Formula & Space group & Case & Method & Remark & Result & measured \\
\hline
Lu3B5O12 & Pmna & interstitial O, in the growth that favours it most & r²SCAN with HSE06 band edges & - & ΔH$_f$ (E$_F$ = E$_{VBM}$ + E$_g$/2) 3.31 eV & - \\
parawollastonite (CaSiO3) & P21/c & interstitial Si & r²SCAN with HSE06 band edges & - & no. of unpaired electrons for defect charge +4 0.00; no. of unpaired electrons for defect charge +2 0.00; no. of unpaired electrons for defect charge 0 0.00; no. of unpaired electrons for defect charge -1 1; no. of unpaired electrons for defect charge -2 0.00 & - \\
CdCuAgSiTe$_4$ & I$\bar{4}$, tetragonal & missing cadmium atom, growth conditions giving the lowest defect formation energy & r²SCAN+rVV10 with HSE06 band edges & further charges may be stable & formation energy (charge 0, Fermi level at VBM) 1.35 eV; formation energy (charge -1, Fermi level at VBM) 1.39 eV; formation energy (charge -2, Fermi level at VBM) 1.54 eV & - \\
monoclinic ZrO2 & P21/c & C on O's site & r²SCAN & the host may rearrange around C_O(+4) & metastable (5+/4+) CTL above the VBM 1.02 eV & - \\
sodium gallium hydride (NaGaH$_4$) & Cmcm, orthorhombic & (001)-oriented surface, top layer H, then NaGaH$_2$ & r²SCAN & - & surface formation energy 0.13 J m⁻² & - \\
Zn$_7$MgO$_8$ & P3m1, trigonal & (21$\bar{3}$0)-oriented surface, top layer Zn$_2$O$_2$, then Zn$_2$O$_2$ and Zn$_2$O$_2$, from the bulk band edges & r²SCAN & - & ionization potential (IP) 6.29 eV & - \\
LuGa2 & Imma & (103) surface, ending in Lu over 2 Ga & r²SCAN & - & direction-averaged surface stress (tensile positive) 1.1 N/m & - \\
anatase titanium dioxide & - & substitutional fluorine on the oxygen site neighboring substitutional niobium on the titanium site & r²SCAN & - & binding energy E$_b$ for (F$_{O}$-Nb$_{Ti}$) (q = +2) formed from F$_{O}$ (q = +1) + Nb$_{Ti}$ (q = +1) (isolated defects minus complex) -0.18 eV & - \\
SnPtY & P$\bar{6}$2m, hexagonal & (10$\bar{1}$0)-oriented surface, top layer Y, then Pt & r²SCAN & - & direction-averaged surface stress (tensile positive) 1.3 N/m & - \\
TaRhSr$_4$O$_8$ & Cmmm, orthorhombic & missing rhodium atom & r²SCAN with HSE06 band edges & further charges may be stable & photoluminescence linewidth at 300 K for recombination of a conduction-band electron with the defect in charge state -2 0.55 eV & - \\
Mo$_3$Ba$_4$O$_{10}$ & I4/mmm, tetragonal & (101)-oriented surface, top layer Ba, then O & r²SCAN & - & WF 2.37 eV & - \\
Ru$_2$MgO$_6$ & P4$_2$/mnm, tetragonal & (101)-oriented surface, top layer O, then RuO, from the bulk band edges & HSE & - & ionization potential (IP) 7.48 eV & - \\
MgBeO2 & Pna21 & (110) surface, ending in BeO over BeO and, on the other side, ending in O over Be, O and Mg & r²SCAN & - & mean specific surface energy 1.35 J m⁻²; height of occupied surface states above the valence-band maximum (VBM) 0.15 eV; energy of the lowest unoccupied surface state below the CBM 1.01 eV; mean tensile surface stress averaged over in-plane directions -0.6 N/m & - \\
Nb$_6$Sr$_7$O$_{21}$ & R$\bar{3}$, rhombohedral & one niobium and one strontium atom with their lattice sites swapped, charge: 0 & r²SCAN & - & site-exchange energy for two neighboring atoms 3.64 eV & - \\
GaMoTaTi & P4mm, tetragonal & - & r²SCAN & - & distance between the nearest tantalum and molybdenum atoms 2.74 angstrom; distance between the nearest titanium and molybdenum atoms 2.74 angstrom; distance between the nearest titanium and gallium atoms 2.76 angstrom & - \\
Nd3CuGeS7 & P63 & (11-20) surface, ending in half a plane of Cu2Ge2S2 over 2 S, from the bulk band edges & r²SCAN & 4f levels left out & ionization potential (IP) 5.71 eV & - \\
stannite silver zinc tin sulfide & - & (110)-oriented surface, top layer a half layer of Ag$_2$S$_2$, then ZnSnS$_2$ & r²SCAN & - & calculated E$_{gap}$ at the surface 0.67 eV & - \\
epsilon-bismuth oxide & Pccn, orthorhombic & missing oxygen atom, Wyckoff site 4c, atomic coordinates 0.25, 0.25, 0.49 & DD-RSH-CAM & - & (2+/0) CTL above the VBM 3.08 eV; (2+/0) CTL below the CBM 0.87 eV; (0/2-) CTL above the VBM 3.75 eV; (0/2-) CTL below the CBM 0.20 eV & - \\
BiCuPdSe3 & P212121 & interstitial H & HSE & - & (+/0) CTL above the VBM 1.00 eV; (+/0) CTL below the CBM 0.00 eV & - \\
BeZnTe$_2$ & Pmn2$_1$, orthorhombic & substitutional aluminum on the beryllium site, growth conditions giving the lowest defect formation energy & r²SCAN+rVV10 with HSE06 band edges & - & ΔH$_f$ (E$_F$ = E$_{VBM}$ + E$_g$/2) 0.63 eV & - \\
four-layer hexagonal barium ruthenate & - & dilute Te impurity & r²SCAN & it replaces Ru & solution energy at the solubility limit 1.43 eV; ΔV 5.8 Å³ per solute atom & - \\
Hf$_{0.886}$Zr$_{0.114}$S$_2$ & P$\bar{3}$m1, trigonal & disordered solid solution & r²SCAN+rVV10 & - & atomic volume 22.4 Å³ per atom & - \\
orthorhombic lanthanum tantalate & - & substitutional titanium on the tantalum site & HSE & The perfect crystal gains by a distortion that a defect or a carrier set off in another calculation, so it is probably unstable at 0 K, and these numbers are for the undistorted form & (3+/+) CTL above the VBM 1.03 eV; (3+/+) CTL below the CBM 3.93 eV; (+/-) CTL above the VBM 1.36 eV; (+/-) CTL below the CBM 3.60 eV; (-/2-) CTL above the VBM 4.41 eV; (-/2-) CTL below the CBM 0.55 eV & - \\
KCu3Te2 & C2/m & Sb on Te's site, site 4i at 0.2 0 0.7, in the growth that favours it most & r²SCAN with HSE06 band edges & - & formation energy (charge 0, Fermi level at VBM) 0.89 eV; formation energy (charge -1, Fermi level at VBM) 0.92 eV & - \\
Fe$_9$Ca$_4$O$_{17}$ & C2, monoclinic & (110)-oriented surface, top layer 2 O, then 2 Fe and, on the other side, top layer O, then Ca, FeO, Ca, O and O & r²SCAN & - & mean specific surface energy 1.20 J m⁻²; mean tensile surface stress averaged over in-plane directions 0.9 N/m & - \\
AuSiP & R3m & (11-20) surface, ending in AuSiP over AuSiP, from the bulk band edges & HSE & - & CBM depth below vacuum 4.72 eV & - \\
Lu$_{0.75}$Tb$_{0.25}$VO$_4$ & I4$_1$/amd, tetragonal & disordered solid solution & HSE & 4f levels left out & calculated energy band gap 4.48 eV & - \\
TaVO$_5$ & C2/c, monoclinic & disordered solid solution & r²SCAN & - & E$_{mix}$ 18.6 meV atom⁻¹; solid-solution interaction parameter W 0.260 eV per shared site; density 6.63 g/cm³; unit-cell volume increase over the Vegard value 0.9 % & - \\
hexagonal elpasolite Cs2NaAlF6 & R-3m & (01-12) surface, ending in Cs over F, from the bulk band edges & r²SCAN & - & CBM depth below vacuum -1.13 eV & - \\
alpha-magnesium antimonide & - & (10$\bar{1}$1)-oriented surface, top layer Mg, then Sb, from the bulk band edges & HSE & - & CBM depth below vacuum 3.19 eV & Mg3Sb2 (P-3m1): electron affinity 3 eV \\
IrSc$_6$O$_{12}$ & R$\bar{3}$, rhombohedral & (11$\bar{2}$0)-oriented surface, top layer Sc, then O, from the bulk band edges & HSE & - & CBM depth below vacuum 3.53 eV & - \\
Y2O2Te & I4/mmm & O vacancy & r²SCAN with HSE06 band edges & further charges may be stable & zero-phonon line energy E$_{ZPL}$ for capture of an electron by the defect with charge +2 1.13 eV; lattice reorganization energy λ (e⁻ capture, initial q = +2) 0.78 eV; average phonon energy ⟨ħω⟩ for electron trapping at a defect of charge +2 36 meV; lower limit on the Huang–Rhys factor for electron capture by a center of charge +2 21.4; classical barrier for nonradiative electron capture in the +2 charge state 0.04 eV & - \\